When the ionizing electron–GaCl₂(NH₃) collision producing GaCl₂ + NH₃⁺ + 2e in the gas phase is calculated with r2SCAN-D4//ωB97X-D3(BJ) (remark: not checked against measurements), the thermochemical onset at 0 K is 10.90 eV.
We ran B2GP-PLYP-D3(BJ)//ωB97X-D3(BJ) on the gas-phase dissociative electron attachment e⁻ + NiI → Ni + I⁻ (remark: not checked against measurements) and found that its thermochemical onset at 0 K is 0.00 eV.
When the gas-phase electron-impact dissociative ionization e + CFCl₂I → CFClI⁺ + Cl + 2e is calculated with PBE0-D3(BJ)//ωB97X-D3(BJ), the thermochemical onset at 0 K is 10.99 eV.
We ran PBE0-D3(BJ)//ωB97X-D3(BJ) on the gas-phase dissociative ionization e⁻ + ZnMe2(NHMe2) → ZnMe(NHMe2)⁺ + CH3 + 2 e⁻ (remark: not checked against measurements) and found that its thermochemical onset at 0 K is 7.83 eV.
When the gas-phase dissociative ionization e⁻ + CMe4 → tBu + CH3⁺ + 2 e⁻ (parent molecule: neopentane) is calculated with ωB97M-V//ωB97X-D3(BJ), the thermochemical onset at 0 K is 13.40 eV.
We ran r2SCAN-D4//ωB97X-D3(BJ) on SnF₂Cl⁻ formation by electron attachment to gas-phase SnF₂Cl₂ with loss of a neutral chlorine atom (remark: not checked against measurements) and found that its thermochemical onset at 0 K is -0.49 eV.
When the gas-phase dissociative ionization e⁻ + Mo(EtCp)2 → Mo(EtCp) + EtCp⁺ + 2 e⁻ is calculated with r2SCAN-D4//ωB97X-D3(BJ) (remark: not checked against measurements; a ground state's spin is unsure), the thermochemical onset at 0 K is 12.93 eV.
We ran PBE0-D3(BJ)//ωB97X-D3(BJ) on the ionizing electron–Ru(CO)₄(PF₃) collision in the gas phase that yields the Ru(CO)₃(PF₃) cation, a neutral CO fragment and 2 free electrons (remark: not checked against measurements) and found that its thermochemical onset at 0 K is 9.05 eV.